Simulation summary

pristine α-Al$_2$O$_3$(0001), ordered monolayer of the carboxylic acid C12H24O3 (R-COOH → RCOO* + H*, R = 11-hydroxyundecyl, H* on a surface anion) | rev-vdW-DF2 (remark: this kind of calculation missed its lab check) | packing density with the lowest energy per molecule (out of 2.56, 3.41 and 5.11): 3.41 molecules/nm²
clean Cu$_2$O(111) surface, ordered monolayer of the carboxylic acid C13H23F3O2 (R-COOH → RCOO* + H*, R = 12,12,12-trifluorododecyl, H* on a surface anion) | BEEF-vdW on rev-vdW-DF2 geometries (remark: this kind of calculation missed its lab check; a non-stoichiometric surface may be more stable; at one density or more, protons moved, so the layer isn't quite the equation's product; at one density or more, includes a rearrangement of the surface) | packing density with the lowest energy per molecule (out of 2.15 and 3.23): 3.23 molecules/nm²
bare m-HfO$_2$(001) surface, ordered monolayer of the carboxylic acid C19H38O2 (R-COOH → RCOO* + H*, R = octadecyl, H* on a surface anion) | BEEF-vdW on rev-vdW-DF2 geometries (remark: this kind of calculation missed its lab check; at one density or more, includes a rearrangement of the surface) | packing density with the lowest energy per molecule (out of 2.53 and 3.79): 2.53 molecules/nm²
clean TiN(100) surface, ordered monolayer of the thiol C2H6S (R-SH → RS* + ½ H2, R = ethyl) | BEEF-vdW on rev-vdW-DF2 geometries (remark: this kind of calculation missed its lab check) | packing density with the lowest energy per molecule (out of 3.2, 3.74 and 4.48): 4.48 molecules/nm²
H–Si(111) (one H on each surface Si), ordered monolayer of the alkyne C8H6 (Si-H* + R-C≡CH → Si-CH=CHR*, R = phenyl) | r²SCAN+rVV10 on rev-vdW-DF2 geometries (remark: this kind of calculation missed its lab check) | packing density with the lowest energy per molecule (out of 3.13, 3.91 and 5.21): 3.91 molecules/nm²
bare m-ZrO$_2$($\bar{1}$11) surface, ordered monolayer of the alcohol C12H26O (R-OH → RO* + H*, R = dodecyl, H* on a surface anion) | optB88-vdW on rev-vdW-DF2 geometries (remark: this kind of calculation missed its lab check; at one density or more, protons moved, so the layer isn't quite the equation's product) | packing density with the lowest energy per molecule (out of 2.25 and 4.51): 2.25 molecules/nm²
bare W(110), ordered monolayer of the carboxylic acid C12H24O2 (R-COOH → RCOO* + ½ H2, R = undecyl) | rev-vdW-DF2 (remark: this kind of calculation missed its lab check; at one density or more, a carboxylate has bent over, and binds through its carbon too) | packing density with the lowest energy per molecule (out of 3.54, 4.04 and 4.72): 3.54 molecules/nm²
unmodified copper (111), ordered monolayer of the thiol C2H6S (R-SH → RS* + ½ H2, R = ethyl) | r²SCAN+rVV10 on rev-vdW-DF2 geometries (remark: this kind of calculation missed its lab check; without the metal adatoms that real thiolates bind) | packing density with the lowest energy per molecule (out of 3.64, 4.55 and 5.21): 3.64 molecules/nm²